First-principles data

PdSeBr (No. 12) | rev-vdW-DF2 | formation energy from the elements -0.41 eV/atom
Ti5TeS3 (Cm) | PET-MAD-S 1.6 (machine-learned potential) | formation energy from the elements -1.28 eV/atom
K2TaBr6 (Fm-3m), +1.2% uniaxial strain along [110] | PBEsol | volume per atom 30.8 Å^3/atom
RbTlZn2As2 (No. 164) | HSE06 (remark: doubtful: it includes the strain energy of another functional's geometry) | formation energy from the elements -0.33 eV/atom
ScAl2Ga2N5 (Imm2) | PBEsol | electron effective mass 0.29 m_e
Li3TaNb2Co3Al3 (No. 1) | SevenNet-0 (machine-learned potential) | volume per atom 13.6 Å^3/atom
Ni3Cu (No. 139) | MACE-MPA-0 (machine-learned potential) | volume per atom 11.2 Å^3/atom
Hg3SeTe2 (I-4m2), +2.4% shear strain between [100] and [001] | Stillinger-Weber (force field) | elastic strain energy 1.081 meV/atom | shear stress component 0.450 GPa
Ti2CoPd (No. 123) | LDA | density of states N(E) averaged over approximately EF ± 0.2 eV 1.232 states/eV per atom | average vF 2.209 10⁵ m/s
Mn2Fe3Pt2Pd (No. 25) | HISS (remark: not the ground state) | net magnetization 2.45 μ_B/atom
Ca2Zn5Al2 (No. 123) | PET-OMAD-S (machine-learned potential) (remark: without LO-TO splitting) | highest phonon wavenumber at q = 0 (without LO–TO splitting) 309 cm^-1
Ca2Pt2GaSn3 (Cm), at 1 GPa | PBEsol | density of states N(E) averaged over approximately EF ± 0.2 eV 0.314 states/eV per atom
FeI3 (No. 148) | MACE-MPA-0 (machine-learned potential) (remark: doubtful: it includes the strain energy of another functional's geometry) | formation energy from the elements -0.28 eV/atom
B3AlN4 (No. 38) | r2SCAN | VRH shear modulus G 224.5 GPa | Hill-averaged Young's modulus 543.9 GPa | Poisson's ratio (Voigt–Reuss–Hill average) 0.211 | empirically predicted hardness HV 33.90 GPa | longitudinal sound velocity vl (polycrystalline) 13.42 km s⁻¹
UCdO4 (No. 166) | PBEsol (remark: doubtful) | electron effective mass 3.70 m_e
stibnite Sb2S3 (No. 62), -1.5% strain applied along the [001] axis | rev-vdW-DF2 | mh* (harmonic average over directions) 0.790 m_e | elastic strain energy 0.831 meV/atom | uniaxial tensile stress (negative in compression) -0.719 GPa
ordered Mg0.5Zn0.5Al2O4 (No. 38) | PBEsol | median optical transition energy 11.85 eV
SiC7 (No. 8) | r2SCAN | mean distance between the carbon site and the 4 closest atoms 1.632 Å
Ba3ZnAs2O (P4/mmm), at 2 GPa | GLLB-SC | mh* (harmonic average over directions) 0.352 m_e
MgLu2SiO6 (No. 148) | r2SCAN | bulk modulus 167 GPa
K4F3Br (No. 47) | LDA (remark: doubtful: it includes the strain energy of another functional's geometry) | formation energy from the elements -2.54 eV/atom
Ag2B2SSe3 (P1), P1 order with 50% unlike pairs | HSE06 | volume per atom 18.2 Å^3/atom
TiAu4 (No. 87) | r²SCAN+rVV10+SOC | volume per atom 16.6 Å^3/atom
NbAg2 (No. 191) | r2SCAN | formation energy from the elements 0.25 eV/atom